crystal & case & functional & remark & ¹⁷O QCC (C_Q) [MHz] \\
\hline
a-InGaZnO4 cooled at a rate of 3 × 10¹² K/s & O atom (bonded to 1 In, 2 Ga and 1 Zn at 1.84 to 2.34 Å), defect-free, quenched sample 7 & LAK on r2SCAN geometries & such values missed their lab check; a learned potential made the glass & 4.07 \\